Simulation summary

When the reaction Si-H* + Si3H8 → Si-SiH(SiH3)2* + H2 on H-terminated Si0.5Ge0.5(100)-(2×1) (one H per dimer atom) (A = 1.22 nm², P = 10 Pa) is calculated with transition-state theory on ωB97M-V//r2SCAN+rVV10 (remark: r2SCAN+rVV10 missed its lab check on sticking probabilities; one random arrangement of the alloy; with estimated vibrations), the log10 of the net rate per site in s⁻¹, ignoring competing reactions (150 °C) is -22.8, the log10 of the net rate per site in s⁻¹, ignoring competing reactions (250 °C) is -18.4, the log10 of the net rate per site in s⁻¹, ignoring competing reactions (350 °C) is -15.4 and the log10 of the net rate per site in s⁻¹, ignoring competing reactions (450 °C) is -13.2. We ran transition-state theory on optB88-vdW//r2SCAN+rVV10 on the reaction O-H* + HfCl4 → O-HfCl3* + HCl at a full inhibitor layer of butylamine (bound by BuNH2 + OH* → C4H10N* + H2O; 4.2 per nm²) on amorphous HfO2 with 6.7×10¹⁴ OH/cm² (A = 1.19 nm², P = 10 Pa) (remark: not checked against measurements; from a constrained structure, not a true saddle; one patch of a glass that a learned potential made; the top may be a constrained point on the way into the layer; with estimated vibrations) and found that its log10 of the net rate per site in s⁻¹, ignoring competing reactions (150 °C) is 2.5, its log10 of the net rate per site in s⁻¹, ignoring competing reactions (250 °C) is 1.9 and its log10 of the net rate per site in s⁻¹, ignoring competing reactions (350 °C) is 1.5. We ran transition-state theory on rev-vdW-DF2//r2SCAN+rVV10 on the reaction Hf(MeCp)2Me2 → HfC12H13* + H* + CH3* + CH3* (in which further bonds part too; Hf(MeCp)2Me2 = dimethylbis(methylcyclopentadienyl)hafnium) on clean Mo(110) surface (A = 1.12 nm², P = 10 Pa) (remark: this method missed its lab check on sticking probabilities; a higher saddle may lie on the way; crowded by its periodic images; other bonds change too; the adsorbed molecule has a nearly broken bond) and found that its log10 of the net rate per site in s⁻¹, ignoring competing reactions (150 °C) is 4.1, its log10 of the net rate per site in s⁻¹, ignoring competing reactions (250 °C) is 4.1, its log10 of the net rate per site in s⁻¹, ignoring competing reactions (350 °C) is 4.0 and its log10 of the net rate per site in s⁻¹, ignoring competing reactions (450 °C) is 4.0. We ran transition-state theory on rev-vdW-DF2//r2SCAN+rVV10 on the reaction O-H* + Ta(NtBu)(NMe2)3 → O-Ta(NtBu)(NMe2)2* + HNMe2 (Ta(NtBu)(NMe2)3 = (tert-butylimido)tris(dimethylamido)tantalum) at a full inhibitor layer of (dimethylamino)trimethylsilane (bound by SiMe3(NMe2) + H* → SiC3H9* + C2H7N; 2.8 per nm²), less one molecule per cell, on amorphous SiO2 with 4.1×10¹⁴ OH/cm² (A = 1.45 nm², P = 10 Pa) (remark: not checked against measurements; includes a rearrangement of the surface; one patch of a glass that a learned potential made; the slab has a lower form; with estimated vibrations) and found that its log10 of the net rate per site in s⁻¹, ignoring competing reactions (150 °C) is 3.2, its log10 of the net rate per site in s⁻¹, ignoring competing reactions (250 °C) is 1.9 and its log10 of the net rate per site in s⁻¹, ignoring competing reactions (350 °C) is 1.0. We ran transition-state theory on r2SCAN+rVV10 on the reaction C2H5S* + H2 → C2H6S + H* at a full inhibitor layer of diethyl sulfide (bound by Et2S → C2H5S* + C2H5*; 2.5 per nm²) on clean Ru(0001) surface (A = 1.57 nm², P = 10 Pa) (remark: this method missed its lab check on layers' densities and losses; a bond of the adsorbed molecule is much longer than in the gas; the loss may only thin the layer; the reference surface relaxed to a lower form) and found that its log10 of the net rate per site in s⁻¹, ignoring competing reactions (150 °C) is -12.6, its log10 of the net rate per site in s⁻¹, ignoring competing reactions (250 °C) is -8.8, its log10 of the net rate per site in s⁻¹, ignoring competing reactions (350 °C) is -6.2 and its log10 of the net rate per site in s⁻¹, ignoring competing reactions (450 °C) is -4.4. We ran transition-state theory on optB88-vdW//r2SCAN+rVV10 on the reaction [C8H17O3P]H* + MoO2Cl2 → [C8H17O3P]MoO2Cl* + HCl at a full inhibitor layer of octylphosphonic acid (bound by OctPO3H2 → OctPO3H2*; 4.5 per nm²) on amorphous Al2O3 with 7.2 OH per nm² (1.11 nm² cell, gas at 10 Pa) (remark: not checked against measurements; a chelated product may be lower; from a constrained structure, not a true saddle; one patch of a glass that a learned potential made; the constraint may raise the top; the products lie above the transition state; the reference layer relaxed to a lower form; the slab has a lower form; with estimated vibrations) and found that its log10 of the net rate per site in s⁻¹, ignoring competing reactions (250 °C) is -10.9, its log10 of the net rate per site in s⁻¹, ignoring competing reactions (400 °C) is -8.5 and its log10 of the net rate per site in s⁻¹, ignoring competing reactions (550 °C) is -6.9. We ran transition-state theory on rev-vdW-DF2//r2SCAN+rVV10 on the reaction [C3H5O]* + Ru(EtCp)2 → EtCp* + [C3H5O]Ru(EtCp)* (Ru(EtCp)2 = bis(ethylcyclopentadienyl)ruthenium) at a full inhibitor layer of acetone (bound by acetone → C3H5O* + ½ H2; 3.4 per nm²) on bare TiN(100) (1.78 nm² cell, gas at 10 Pa) (remark: not checked against measurements; from a constrained structure, not a true saddle; the final products' energy is unknown; with estimated vibrations) and found that its log10 of the net rate per site in s⁻¹, ignoring competing reactions (150 °C) is -52.3, its log10 of the net rate per site in s⁻¹, ignoring competing reactions (250 °C) is -42.5 and its log10 of the net rate per site in s⁻¹, ignoring competing reactions (350 °C) is -35.8. We ran transition-state theory on r2SCAN+rVV10 on the reaction C4H9S* → C4H9* + S* at a full inhibitor layer of butanethiol (bound by BuSH → C4H9S* + ½ H2; 6.1 per nm²) on bare Cu(111) (1.48 nm² cell) (remark: this method missed its lab check on layers' densities and losses; the product can fall back, so it assumes a further step that takes 1 s; the products may lie far above their lowest places; with estimated vibrations) and found that its log10 of the net rate per site in s⁻¹, ignoring competing reactions (150 °C) is -16.2. We ran transition-state theory on optB88-vdW//r2SCAN+rVV10 on the reaction Ru(dmpd)* + H2 → RuH(dmpd)* + H* (with that H on an atom that held the fragment) on hydroxylated monoclinic ZrO2(-111), with 4.5 bridging OH per nm², carrying the product of O-H* + Ru(dmpd)2 → O-Ru(dmpd)* + Hdmpd (1.33 nm² cell, gas at 10 Pa) (remark: not checked against measurements; includes a rearrangement of the surface; the precursor's own reaction is doubtful; the product can fall back, so it assumes a further step that takes 1 s) and found that its log10 of the net rate per site in s⁻¹, ignoring competing reactions (150 °C) is -10.0, its log10 of the net rate per site in s⁻¹, ignoring competing reactions (250 °C) is -10.1, its log10 of the net rate per site in s⁻¹, ignoring competing reactions (350 °C) is -10.2 and its log10 of the net rate per site in s⁻¹, ignoring competing reactions (450 °C) is -10.2. When the reaction HfCp(NMe2)3 → C11H22HfN3* + H* (by C-H scission; HfCp(NMe2)3 = (cyclopentadienyl)tris(dimethylamido)hafnium) at a full inhibitor layer of butanethiol (bound by BuSH → C4H9S* + ½ H2; 6.1 per nm²) on clean W(110) surface (A = 1.48 nm², P = 10 Pa) is calculated with transition-state theory on r2SCAN+rVV10 (remark: not checked against measurements; from a constrained structure, not a true saddle; the final products' energy is unknown; with estimated vibrations), the log10 of the net rate per site in s⁻¹, ignoring competing reactions (150 °C) is -103.9, the log10 of the net rate per site in s⁻¹, ignoring competing reactions (250 °C) is -85.4 and the log10 of the net rate per site in s⁻¹, ignoring competing reactions (350 °C) is -72.8. We ran transition-state theory on HSE06-D3(BJ)//r2SCAN+rVV10 on the reaction Ru(dmbd)(CO)3 → Ru(dmbd)(CO)2* + CO (Ru(dmbd)(CO)3 = tricarbonyl(2,3-dimethylbutadiene)ruthenium) on NH2/H-terminated Si(100)-(2×1) (one of each per dimer, all NH2 on the same side of the dimer row) (A = 1.18 nm², P = 10 Pa) (remark: r2SCAN+rVV10 missed its lab check on sticking probabilities) and found that its log10 of the net rate per site in s⁻¹, ignoring competing reactions (150 °C) is -13.4, its log10 of the net rate per site in s⁻¹, ignoring competing reactions (250 °C) is -11.0, its log10 of the net rate per site in s⁻¹, ignoring competing reactions (350 °C) is -9.4 and its log10 of the net rate per site in s⁻¹, ignoring competing reactions (450 °C) is -8.2. When the reaction MoO2(acac)2 → MoO2(acac)* + acac* (MoO2(acac)2 = bis(acetylacetonato)dioxomolybdenum) on clean Pt(111) surface (A = 1.67 nm², P = 10 Pa) is calculated with transition-state theory on r2SCAN+rVV10 (remark: this method missed its lab check on sticking probabilities; a lower path may exist; a structure isn't fully relaxed; its electronic state is in doubt; the product can fall back, so it assumes a further step that takes 1 s; the saddle covers only part of the step; with estimated vibrations), the log10 of the net rate per site in s⁻¹, ignoring competing reactions (150 °C) is -3.9, the log10 of the net rate per site in s⁻¹, ignoring competing reactions (250 °C) is -0.5, the log10 of the net rate per site in s⁻¹, ignoring competing reactions (350 °C) is 0.2 and the log10 of the net rate per site in s⁻¹, ignoring competing reactions (450 °C) is -0.7.